{"formula": "CdZnTe2", "sg": "R3m", "case": "+2.25% shear strain between [1-100] and [0001]", "xc": "MS1", "E_strain [meV per atom]": 1.310, "shear stress [GPa]": 0.376}
{"formula": "2H-Se2W", "case": "sheared by +5.4% between the [11-20] and [0001] axes", "xc": "r²SCAN+D3(BJ)", "E_strain [meV per atom]": 2.993, "shear stress [GPa]": 0.788}
{"formula": "O6Ru2Sr", "sg": "P-31m, no. 162", "case": "+0.8% biaxial strain parallel to (10-10)", "xc": "r²SCAN+rVV10", "E_strain [meV per atom]": 0.589, "average in-plane normal stress (+ tensile, − compressive) [GPa]": 0.930}
{"formula": "O2Sr", "sg": "Immm, no. 71", "case": "+1% [100] uniaxial strain", "xc": "r²SCAN", "E_strain [meV per atom]": 0.375, "σ (uniaxial, tension positive) [GPa]": 0.852}
{"formula": "Si7Sn", "sg": "Amm2, no. 38", "case": "+1.5% [001] uniaxial strain", "xc": "GFN1-xTB (tight binding)", "E_strain [meV per atom]": 1.270, "σ (uniaxial, tension positive) [GPa]": 1.208}
{"formula": "GaO4Ta", "sg": "Cmmm, no. 65", "case": "+1% [100] uniaxial strain", "xc": "PBEsol", "E_strain [meV per atom]": 1.669, "σ (uniaxial, tension positive) [GPa]": 5.275}
{"formula": "Ag3Al2GaLi3Sc3", "sg": "Imm2, no. 44", "case": "(001) in-plane biaxial strain of +1%, no out-of-plane cell relaxation", "xc": "PBEsol", "E_strain [meV per atom]": 1.821, "average in-plane normal stress (+ tensile, − compressive) [GPa]": 1.730}
{"formula": "As3Ga3InN", "sg": "Pm, no. 6", "case": "+3.6% strain along [001], no Poisson relaxation", "xc": "r²SCAN+D3(BJ)-ATM", "E_strain [meV per atom]": 12.19, "σ (uniaxial, tension positive) [GPa]": 5.149}
{"formula": "Ni2Ti", "sg": "Cmcm, no. 63", "case": "+2% strain along [010], no Poisson relaxation", "xc": "r²SCAN", "E_strain [meV per atom]": 3.792, "σ (uniaxial, tension positive) [GPa]": 4.909}
{"formula": "LuNaPo2", "sg": "R-3m, no. 166", "case": "+0.8% [11-20] uniaxial strain", "xc": "vdW-DF-C09", "E_strain [meV per atom]": 0.368, "σ (uniaxial, tension positive) [GPa]": 0.420}
{"formula": "BrF2Rb", "sg": "P63/mmc, no. 194", "case": "sheared by +2.25% between the [0001] and [1-100] axes", "xc": "LDA", "E_strain [meV per atom]": -0.106, "shear stress [GPa]": -0.062}
{"formula": "Pb3Se4Sn", "sg": "R-3m, no. 166", "case": "-2% biaxial strain parallel to (0001)", "xc": "HSE06", "E_strain [meV per atom]": 5.742, "average in-plane normal stress (+ tensile, − compressive) [GPa]": -1.727}